1. (1 0 0) Cd1 Hg2 S3 surface (#44), thickness t = 10.4 Å: DFT (PBEsol) E_vac − E_VBM 5.65 eV